First-principles data

| Compound | Space group | Case | Theory | Remark | Result |
|---|---|---|---|---|---|
| amorphous TiO2 with 4.1 OH per nm² | - | TiCl4 adsorbed on a full inhibitor layer of bis(dimethylamino)dimethylsilane (bound by SiMe2(NMe2)2 + H* → SiC4H12N* + C2H7N; 2.0 per nm²), less one molecule per cell,, 1.46 nm² cell, gas at 10 Pa | transition-state theory on HSE06-D3(BJ)//r2SCAN+rVV10 | not checked against measurements; one patch of a glass that a learned potential made; with estimated vibrations | lg θ$_{eq}$ for molecular adsorption at 250 °C, with no reactions considered -1.0 |
| bare Ru(0001) | - | reaction Hf(NMe2)4 → C8H23HfN4* + H* (by C-H scission; Hf(NMe2)4 = tetrakis(dimethylamido)hafnium) at a full inhibitor layer of hexamethyldisilazane (bound by SiMe3(NHSiMe3) → Si2C6H18N* + ½ H2; 1.9 per nm²), less one molecule per cell,, 1.57 nm² cell, gas at 10 Pa | transition-state theory on r2SCAN+rVV10 | not checked against measurements; other bonds change too; with estimated vibrations | common logarithm of the rate coefficient for the reverse process (per second) at 250 °C 4.3; log10 of the reaction probability per surface collision at 250 °C 0.0 |
| rearranged form of amorphous SiO2 with F | - | one impact of a neutral 35 eV Ar atom, incident along the normal, aimed at a point 0.1 Å from the middle of the widest gap between the top atoms, on a line that passes 1.84 Å from F 0.5 Å below the top and 1.56 Å from O 1.2 Å below the top, slab at 0 K, depths below the host's highest atom, negative above it | r2SCAN molecular dynamics | the total energy wasn't well conserved; one trajectory, not a mean; a learned potential made the glass | potential energy gain after 411.3 fs 10.20 eV; potential energy gain after 452.8 fs 9.44 eV |
| a-MoO$_{3}$ surface (4.1 OH nm⁻²) representing the native oxide of molybdenum | - | (benzene)(1,3-cyclohexadiene)ruthenium adsorbed, 1.46 nm² supercell | rev-vdW-DF2//r2SCAN+rVV10 | not checked against measurements; one patch of a glass that a learned potential made | energy of molecular adsorption, with negative values meaning bound -1.46 eV |
| amorphous indium gallium oxide with an atomic In:Ga ratio of 3:1 | - | O atom (bonded to 2 In and 1 Ga at 1.78 to 2.14 Å), no defects, quench #3 | r2SCAN with semicore states | such values missed their lab check; a learned potential made the glass | nuclear quadrupole coupling constant C_Q of ¹⁷O 4.58 MHz |
| a-InGaZnO$_{4}$ | - | O atom (bonded to 2 In and 1 Ga; 3.13 Å from the defect) at an O vacancy holding two H (charge +2; as one H on metal and a hydroxyl; the missing O was bonded to 2 Ga and 1 Zn; nearest metals Ga at 2.0 Å, Zn at 2.1 Å, Ga at 2.5 Å, Ga at 3.1 Å and In at 3.4 Å) | r2SCAN | such values missed their lab check; a learned potential made the glass | nuclear quadrupole coupling constant C_Q of ¹⁷O 5.57 MHz; EFG tensor asymmetry 0.15 |
| ZrF$_{4}$ in its bulk form | C2/c | etch reaction ZrF4(s) + 3 HBr(g) → ZrFBr3(g) + 3 HF(g) | r2SCAN+rVV10 | - | overall reaction energy per atom removed 3.12 eV |
| fluorine-passivated wurtzite ZnO(10$\bar{1}$0) with 11.9 fluorine atoms per nm² | - | reaction Zn(PMe3)* + 2 F* → Zn vacancy + ZnF2(PMe3)(g) at a top Zn atom (originally bonded to 4 F and 1 O), 1.34 nm² surface cell | r2SCAN+rVV10 | not checked against measurements; a state may be metastable; the surface is metastable, as it has a lower form | energy required for desorption of the etch product 3.13 eV |